DFT (PBEsol) gives Al2 As1 P1 [Pm] (lattice fixed to that of Ga2PAs) (remark: without LO-TO splitting) a maximum zone-center phonon frequency (no LO-TO splitting) of 435 cm^-1.